Simulation summary

DFT (r2SCAN) gives β-Sn (+2.4% equibiaxial strain in (001), other strain components zero) (remark: doubtful) an energy relative to the unstrained cell of 11.53 meV/atom.